Simulation summary

crystal  symmetry  theory  density ρ [g/cm³]  average nearest-neighbor distance [Å]  a [Å]  c-axis lattice parameter [Å]  average distance between Ga and its 4 nearest neighbours [Å]  average distance between Al and its 4 nearest neighbours [Å]
GaAlZnSiAs4  I-4, tetragonal  HSE06 hybrid DFT  4.558  2.402  5.659  11.15  2.458  2.455